Calculated properties

According to DFT-PBEsol, ordered Al0.5In0.5 in Pmma has a volume per atom of 21.3 Å³/atom.